Computed values

[SevenNet-0 (machine-learned potential)] fcc niobium dihydride, F replacing H (F_H), substitution level 1/16: substitution energy = -2.12 eV
[PET-OMat-S (machine-learned potential)] zinc-blende cadmium(II) sulfide in No. 216, In replacing Cd (In_Cd), substitution level 1/16: substitution energy = 0.33 eV